Simulation summary

The (10-10) face of Ir1 Na1 S2 (P-3m1) (12.6 Å film) was studied in r²SCAN, where its surface energy σ equals 0.92 J/m^2.